DFT results

* α-cristobalite SiO2(101) with 4.9 single silanols per nm², O atom (in C3H8ClOSi; bonded to H and Si; accepting an H bond from O, donating an H bond to O) of the adsorbed product of the step O-Si(nPr)Cl2* + H2O → O-Si(nPr)Cl(OH)* + HCl (earlier: Si(nPr)Cl3 binds at O-H and loses Cl as HCl), coverage 0.61 per nm²: HSE06 ΔSCF on r²SCAN+rVV10 geometries (remark: its lab check passed, but had no case like this; the product may have lower forms) O 1s core ionization energy (relative to the vacuum level of the surface with no adsorbate, calibrated using one experimental peak) 538.25 eV, oxygen 1s core-electron binding energy shift (ΔCEBE) from the same level in the substrate 0.29 eV